First-principles data

Q: What does DFT-r2SCAN give for hexagonal TiPtAl in No. 194 (spin polarisation off)?
A: The bulk modulus is 175 GPa.

Q: What does DFT-r2SCAN give for orthorhombic Hf$_2$Ni$_2$Bi in No. 65?
A: The formation energy is -0.41 eV/atom.

Q: What does DFT-r2SCAN give for cubic Rb$_2$TcBr$_6$ in No. 225?
A: The magnetisation μ0M in r2SCAN is 0.00 T.

Q: What does DFT-r2SCAN give for hexagonal HfIrAl in No. 189?
A: The formation energy is -1.00 eV/atom.

Q: What does DFT-PBE give for GdMg3 in Fm-3m?
A: The density is 3.84 g/cm³, the energy above competing phases is -20 meV/atom, the cohesive energy is 2.14 eV/atom and the states at Fermi level is 0.58 per eV per atom.

Q: What does DFT-r2SCAN give for monoclinic Ac$_2$Pt$_2$In in No. 15?
A: The density is 12.09 g/cm³, the energy above competing phases is 92 meV/atom, the cohesive energy is 5.21 eV/atom and the states at Fermi level is 0.53 per eV per atom.

Task: estimate the DFT-r2SCAN result for Ca4Gd3I17 in P1 (remark: the magnetic order is undecided).
Answer: net magnetic moment 0.88 μB/atom

Task: estimate the r2SCAN+rVV10 result for tetragonal NaBa$_2$Ta$_3$O$_{10}$ in No. 119.
Answer: density 7.08 g/cm³ and cohesive energy 6.88 eV/atom

Q: What does r2SCAN+rVV10 give for tetragonal Tl$_2$AgSbSe$_4$ in No. 121?
A: The density is 7.18 g/cm³ and the cohesive energy is 2.98 eV/atom.

Task: estimate the DFT-r2SCAN result for monoclinic RhO(OH) in No. 11.
Answer: formation energy -0.98 eV/atom

Q: What does r2SCAN+rVV10 give for monoclinic CsIrCl$_5$ in No. 13?
A: The spin polarisation of a current along its best direction is 0.0 %, the largest altermagnetic splitting is 0.00 eV, the mean altermagnetic splitting is 0.000 eV and the lead of the best altermagnetic order over the best other is -3.6 meV per magnetic atom.

Q: What does r2SCAN+rVV10 give for orthorhombic La$_2$ZrSeS$_4$ in No. 55?
A: The formation energy is -2.22 eV/atom.

Q: What does r2SCAN+U give for monoclinic CrV$_3$O$_8$ in No. 8?
A: The formation energy is -2.39 eV/atom.

Q: What does DFT-HSE06 give for In2AlP3 in I-4m2?
A: The computed band gap is 2.12 eV.

Q: What does DFT-r2SCAN give for rhombohedral LiEuTi$_2$O$_6$ in No. 146?
A: The largest atomic moment is 5.94 μB, the magnetisation is 0.58 T and the lead of parallel spins over the best other order is 1 meV per magnetic atom.

Task: estimate the r2SCAN+rVV10 result for tetragonal La$_2$Pt$_3$Pb$_2$Bi$_2$ in No. 115.
Answer: density 11.69 g/cm³, energy above competing phases 41 meV/atom, cohesive energy 5.03 eV/atom and states at Fermi level 0.32 per eV per atom